Simulation summary

## trigonal intermetallic Mg₂Pd₄In₃ (space group P-3m1, #164)
r²SCAN results
unit-cell parameter a: 4.570 Å
c-axis length: 8.685 Å

## orthorhombic hafnium titanium niobium silicide Hf₂TiNbSi₈ (space group C222, #21)
r²SCAN results
unit-cell parameter a: 4.928 Å
unit cell dimension b: 8.453 Å
c-axis length: 8.713 Å

## palmierite-type Ba₃Nb₂O₈, Na-for-Nb substitution (Na_Nb), 1 in 4
r²SCAN results
unit-cell parameter a: 5.990 Å
c-axis length: 22.05 Å
average nearest-neighbor distance at the 4-coordinate dopant site: 2.236 Å
ΔV/V (per-atom volumes): 0.782 %

## tetragonal intermetallic CaPtIn₅ (space group P4/mmm, #123)
r²SCAN results
unit-cell parameter a: 4.703 Å
c-axis length: 7.515 Å

## C15 GdIr₂, Lu-for-Gd substitution (Lu_Gd), 1 in 8
GGA-PBEsol results
unit-cell parameter a: 7.503 Å
average nearest-neighbor distance at the 16-coordinate dopant site: 3.131 Å
ΔV/V (per-atom volumes): -0.394 %

## YCuSe2 (space group P2/m)
r²SCAN results
unit-cell parameter a: 6.449 Å
unit cell dimension b: 4.071 Å
c-axis length: 7.048 Å
D_calc: 5.573 g cm⁻³
average nearest-neighbor distance ⟨d_NN⟩: 2.556 Å
angle between the a and c axes of the conventional cell: 91.14 degrees
measured: YCuSe2 (trigonal, P-3): density = 5.57 g/cm³ (X-ray)

## monoclinic strontium copper tantalum sulfide SrCuTaS₄ (space group P2₁/m, #11), Mg-for-Cu substitution (Mg_Cu), 1 in 4
HSE results
unit-cell parameter a: 5.907 Å
unit cell dimension b: 8.523 Å
c-axis length: 7.774 Å
average nearest-neighbor distance at the 4-coordinate dopant site: 2.436 Å
ΔV/V (per-atom volumes): 0.163 %

## orthorhombic palladium platinum germanide PdPt₃Ge₂ (space group Pmc2₁, #26)
r²SCAN results
unit-cell parameter a: 3.732 Å
unit cell dimension b: 7.604 Å
c-axis length: 6.573 Å
D_calc: 14.90 g cm⁻³
average nearest-neighbor distance ⟨d_NN⟩: 2.438 Å
mean separation ⟨d⟩ between palladium and its 11 closest neighbors: 2.848 Å

## monoclinic indium gallium phosphide InGa₂P₃ (space group C2, #5)
HSE results
unit-cell parameter a: 12.50 Å
unit cell dimension b: 5.608 Å
c-axis length: 7.940 Å
D_calc: 4.360 g cm⁻³
average nearest-neighbor distance ⟨d_NN⟩: 2.397 Å
angle between the a and c axes of the conventional cell: 108.2 degrees

## CaCo2SiP (space group I4mm)
r²SCAN results
unit-cell parameter a: 3.802 Å
c-axis length: 9.793 Å

## tetragonal intermetallic In₂Au₂Sn₃ (space group I4mm, #107), Ag-for-In substitution (Ag_In) (12-fold site), 1 in 10
GGA-PBEsol results
unit-cell parameter a: 3.252 Å
c-axis length: 30.21 Å
average nearest-neighbor distance at the 12-coordinate dopant site: 3.329 Å
ΔV/V (per-atom volumes): -1.128 %

## rhombohedral cadmium mercury oxide Cd₂HgO₃ (space group R-3m, #166), Tl-for-Cd substitution (Tl_Cd), 1 in 8
r²SCAN results
unit-cell parameter a: 3.437 Å
c-axis length: 27.02 Å
average nearest-neighbor distance at the 6-coordinate dopant site: 2.345 Å
ΔV/V (per-atom volumes): 1.725 %

## monoclinic In₇P₄As₂Sb (space group Cm, #8)
r²SCAN results
unit-cell parameter a: 7.413 Å
unit cell dimension b: 4.280 Å
c-axis length: 24.65 Å

## orthorhombic Cs₂RbOCl (space group Cmcm, #63), N-for-O substitution (N_O), 1 in 6
r²SCAN results
unit-cell parameter a: 4.303 Å
unit cell dimension b: 14.90 Å
c-axis length: 10.67 Å
average nearest-neighbor distance at the 6-coordinate dopant site: 2.986 Å
ΔV/V (per-atom volumes): 1.296 %

## YPtAg2 (space group I4/mmm), Mg substituting for Ag, 1 in 18
r²SCAN results
unit-cell parameter a: 4.066 Å
c-axis length: 9.159 Å
average nearest-neighbor distance at the 12-coordinate dopant site: 2.995 Å
ΔV/V (per-atom volumes): 0.469 %

## TlC4O2F2 (space group P-1), In substituting for Tl, 1 in 4
GGA-PBEsol results
unit-cell parameter a: 3.752 Å
unit cell dimension b: 6.894 Å
c-axis length: 10.15 Å
average nearest-neighbor distance at the 10-coordinate dopant site: 2.993 Å
ΔV/V (per-atom volumes): -0.210 %